Computed values

| Crystal | Symmetry | Case | Method | Surface energy σ [J/m2] |
|---|---|---|---|---|
| Sr4Hg3Sb | I4/mmm | (314) surface | r²SCAN | 0.60 |